Simulation summary

Crystal	System	Method	Remark	Bond dissociation energy at 0 K [eV]
gas-phase dissociation GaMe(OAc) → GaMe + OAc	-	ωB97M-V//ωB97X-D3(BJ)	not checked against measurements	3.10
the gas-phase dissociation ZnMe(nBu) → ZnMe + nBu	-	ωB97M-V//ωB97X-D3(BJ)	not checked against measurements	2.94
the gas-phase dissociation SiF3(OPh) → SiF3 + OPh	-	B2GP-PLYP-D3(BJ)//ωB97X-D3(BJ)	not checked against measurements; spin-contaminated	4.72
reaction SiFCl3(g) → SiCl3(g) + F(g)	-	B2GP-PLYP-D3(BJ)//ωB97X-D3(BJ)	not checked against measurements	6.53
the gas-phase dissociation AsMe2(SMe) → AsMe(SMe) + CH3	-	PBE0-D3(BJ)//ωB97X-D3(BJ)	not checked against measurements	2.50
gas-phase dissociation MoCl4(NCMe)2 → MoCl4(NCMe) + MeCN	NCMe: acetonitrile	PBE0-D3(BJ)//ωB97X-D3(BJ)	not checked against measurements	0.56
gas-phase dissociation SnMe3(SiH3) → SnMe2(SiH3) + CH3	-	CCSD(T)//ωB97X-D3(BJ)	not checked against measurements	2.92
gas-phase dissociation dmp → (CH3)2NCH2CHCH2 + H	parent molecule: 3-dimethylaminopropyl radical	CCSD(T)//ωB97X-D3(BJ)	not checked against measurements	1.37
gas-phase dissociation SiEtF3 → SiF3 + C2H5	-	B2GP-PLYP-D3(BJ)//ωB97X-D3(BJ)	not checked against measurements	4.09
gas-phase dissociation GeMe3(NSi2H6) → GeMe3 + NSi2H6	-	PBE0-D3(BJ)//ωB97X-D3(BJ)	not checked against measurements	4.05
gas-phase dissociation 2-C5F8 → CF3CCCF2CF2 + F	parent molecule: octafluoro-2-pentyne	ωB97M-V//ωB97X-D3(BJ)	not checked against measurements	5.35
gas-phase dissociation SbH2Et → SbHEt + H	-	PBE0-D3(BJ)//ωB97X-D3(BJ)	not checked against measurements	2.73
gas-phase dissociation AlMe(OtBu) → AlMe + OtBu	-	CCSD(T)//ωB97X-D3(BJ)	not checked against measurements	3.47
Rh + S dissociation channel of the isolated RhS molecule	-	r2SCAN-D4//ωB97X-D3(BJ)	not checked against measurements; a ground state's spin is unsure; an atom's spin-orbit lowering may be too small	3.81
vapor-phase Os(OH)2 splitting into neutral Os(OH) and OH fragments	-	ωB97M-V//ωB97X-D3(BJ)	not checked against measurements; a ground state's spin is unsure	4.35
the gas-phase dissociation Ru(O2CH)2 → Ru(O2CH) + O2CH	-	CCSD(T)//ωB97X-D3(BJ)	not checked against measurements	4.72
gas-phase dissociation AuMe3(PMe3) → AuMe2(PMe3) + CH3	-	B2GP-PLYP-D3(BJ)//ωB97X-D3(BJ)	not checked against measurements	2.44
gas-phase dissociation Mo(OMe)3 → Mo(OMe)2 + OCH3	-	ωB97M-V//ωB97X-D3(BJ)	not checked against measurements; a ground state's spin is unsure	3.83
gas-phase dissociation SiF4(thf) → SiF3(thf) + F	thf: tetrahydrofuran	ωB97M-V//ωB97X-D3(BJ)	not checked against measurements	6.90
the gas-phase dissociation B2(OH)4 → HOB(OH)B(O)OH + H	parent molecule: tetrahydroxydiboron	ωB97M-V//ωB97X-D3(BJ)	not checked against measurements	4.53
gas-phase dissociation PCl2(NHMe) → PCl2 + NHMe	-	B2GP-PLYP-D3(BJ)//ωB97X-D3(BJ)	not checked against measurements	3.28
the gas-phase dissociation RuClBr3 → RuClBr2 + Br	-	CCSD(T)//ωB97X-D3(BJ)	not checked against measurements; some of this molecule's thresholds have a large triples correction	1.98
the gas-phase dissociation C3H8 → C2H5 + CH3	parent molecule: propane	r2SCAN-D4//ωB97X-D3(BJ)	not checked against measurements	3.37
reaction SnH3F(g) → SnH2F(g) + H(g)	-	PBE0-D3(BJ)//ωB97X-D3(BJ)	not checked against measurements	3.06
the gas-phase dissociation CF3COMe → CF3C(O)CH2 + H	parent molecule: 1,1,1-trifluoroacetone	ωB97M-V//ωB97X-D3(BJ)	not checked against measurements	4.06
gas-phase dissociation Ru(EtCp)Me(CO) → Ru(EtCp)(CO) + CH3	-	B2GP-PLYP-D3(BJ)//ωB97X-D3(BJ)	not checked against measurements	2.61
the gas-phase dissociation Ir(C5Me5)(C2H4)2 → Ir(C5Me5)(C2H4) + C2H4	-	B2GP-PLYP-D3(BJ)//ωB97X-D3(BJ)	not checked against measurements	2.20
gas-phase dissociation GeMe(NH2)3 → GeMe(NH2)2 + NH2	-	ωB97M-V//ωB97X-D3(BJ)	not checked against measurements	3.75
gas-phase dissociation EtCp → C5H4 (SMILES [C]1C=CC=C1) + C2H5	parent molecule: ethylcyclopentadienyl radical	PBE0-D3(BJ)//ωB97X-D3(BJ)	not checked against measurements	4.34
gas-phase dissociation CH2OMe → HCHO + CH3	parent molecule: methoxymethyl radical	PBE0-D3(BJ)//ωB97X-D3(BJ)	not checked against measurements	0.51
gas-phase dissociation Sn(CH2SiMe3)Cl3 → Sn(CH2SiMe3)Cl2 + Cl	-	ωB97M-V//ωB97X-D3(BJ)	not checked against measurements	3.78
gas-phase dissociation GaH3(NHMe2) → GaH3 + HNMe2	-	PBE0-D3(BJ)//ωB97X-D3(BJ)	not checked against measurements	1.05